PBE gives the (10-10) surface of TaMoN2 (P-3m1) (7.5 Å film) a work function of 4.36 eV.
PBEsol predicts that a (100) film of HfTi2 (about 7 Å thick ({111} on the underlying cubic axes)) has a work function of 4.57 eV.